linear response in LDA run on NbTa2 (#69) finished: max. Stoner factor = 0.42
linear response in LDA run on IrRuTi2 (#225) finished: max. Stoner factor = 0.53
linear response in LDA run on Th2ReTc2Al (Cmcm) finished: max. Stoner factor = 0.57